DFT results

crystal	space group	case	theory	remark	result
Pt10CoNi	P2/m	-	PBEsol+DMFT	not the ground state	calculated Eg 0.00 eV
Au2PdY4Zn	R-3m	+2% axial strain in the [11-20] direction	PET-OMat-S (machine-learned potential)	-	strain energy per atom 2.104 meV atom⁻¹; applied uniaxial stress (σ > 0 for tension) 1.487 GPa